First-principles data

formula	symmetry	case	measured	method	result
InAl₂P₂As	No. 44	-	-	PBEsol	average volume per atom 22.7 Å³ per atom
Sb2S3	C2/m	sheet, 1 layer	-	SevenNet-0+D3(BJ) (machine-learned potential)	cleavage energy 0.37 J/m²
Ag₂NiSn	No. 129	-	-	PBE	average volume per atom 17.4 Å³ per atom
CdZnSiS4	Imma	-	-	RPBE+D3	calculated band gap Eg 0.77 eV
Ga₄Te₃SSe₂	No. 1	-	-	PBE	effective mass of electrons 0.17 m0
Sc₃GaN₄	No. 123	neutral Ga-site vacancy, simulation box of 32 atoms	-	PBEsol	calculated largest energy gap near the Fermi level 0.226 eV; calculated highest occupied to lowest unoccupied eigenvalue gap 0.000 eV
Li₂VO₃	No. 9	(010) slab, 8.5 Å thick	-	r2SCAN	max. atomic spin moment ms 1.407 Bohr magnetons
MgO	-	(110) slab, 14.9 Å thick	MgO (Fm-3m): ionisation energy 9.1 eV (UPS)	PBE0@PBE	IP 6.38 eV